DFT results

RPBE predicts that Σ5 (210)[001] symmetric tilt grain boundary of Cu3Au-type Al₃Sc with substitutional P on Al sites (boundary loaded with 0.89 solute atoms per nm²) (remark: not checked against measurements) has a segregation energy at the most favourable site relative to the corresponding bulk Al₃Sc site, negative if bound of -0.86 eV.